DFT results

Fe6CoAl (P4/mmm) by r2SCAN, for the best-conducting or the mean polarisation (remark: above a zero of ε1 at 6.36 eV that is too damped to count) -> energy of the lowest plasmon for the best-conducting or the mean polarisation 16.74 eV
WCo3 (P-6m2) by r2SCAN, for the best-conducting or the mean polarisation (remark: above a zero of ε1 at 0.86 eV that is too damped to count) -> energy of the lowest plasmon for the best-conducting or the mean polarisation 15.08 eV
Nd2RuAl3 (P63/mmc) by r2SCAN+rVV10, for the best-conducting or the mean polarisation (remark: above a zero of ε1 at 0.38 eV that is too damped to count) -> energy of the lowest plasmon for the best-conducting or the mean polarisation 14.38 eV
Ni2GaS3 (Cc), wavelength: 633, thickness: 10 by PBEsol, for the best-conducting or the mean polarisation (remark: above a zero of ε1 at 2.21 eV that is too damped to count) -> energy of the lowest plasmon for the best-conducting or the mean polarisation 20.97 eV
Ti2ZnO (Cmcm) by r2SCAN, for the best-conducting or the mean polarisation (remark: above a zero of ε1 at 0.50 eV that is too damped to count) -> energy of the lowest plasmon for the best-conducting or the mean polarisation 15.04 eV
gamma-molybdenum monocarbide (P-6m2) by r2SCAN, for the best-conducting or the mean polarisation (remark: above a zero of ε1 at 0.84 eV that is too damped to count) -> energy of the lowest plasmon for the best-conducting or the mean polarisation 14.92 eV
SrY8Co4 (I4/m) by r2SCAN, for the best-conducting or the mean polarisation (remark: above a zero of ε1 at 0.42 eV that is too damped to count) -> energy of the lowest plasmon for the best-conducting or the mean polarisation 11.16 eV
Y10In3Bi3 (P-62m) by r2SCAN+rVV10, for the best-conducting or the mean polarisation (remark: above a zero of ε1 at 0.14 eV that is too damped to count) -> energy of the lowest plasmon for the best-conducting or the mean polarisation 13.17 eV